Simulation summary

formula  symmetry  case  theory  remark  net p-electron spin within the atom's projector augmented-wave sphere [electrons]
α-quartz SiO$_{2}$  -  Cu at the Si position, charge 0, spin 3/2, about C2 symmetry, nucleus: O with 2 Si at 1.61 Å, 4.25 Å from the atom with the most spin, mean of 2 alike  hybrid DFT (HSE06)  -  0.014
alpha-Al$_{2}$O$_{3}$  -  Cu at the Al position, charge +1, spin 1/2, about C1 symmetry, nucleus: O with 3 Al at 1.87 to 1.99 Å and 1 Cu at 1.96 Å, 1.96 Å from the atom with the most spin  hybrid DFT (HSE06)  -  0.102
monoclinic HfO$_{2}$  No. 14  H interstitial, charge 0, spin 1/2, about C1 symmetry, nucleus: O with 4 Hf at 2.12 to 2.25 Å and 1 H at 2.20 Å, 2.2 Å from the atom with the most spin  hybrid DFT (HSE06)  this charge is never the stable one  0.037